First-principles data

When a vanadium interstitial in diamond cubic Si (charge +1, spin 2, about D2d symmetry, nucleus: Si with 4 Si at 2.35 to 2.36 Å, 4.52 Å from the atom with the most spin, mean of 8 alike) is calculated with DD-PBE0 on HSE06 geometries (remark: the ground state is unsure; the isotropic part lacks core polarization), the ²⁹Si a$_{iso}$ is -4.18 MHz and the b(²⁹Si) (A∥ = a + 2b) is -0.11 MHz.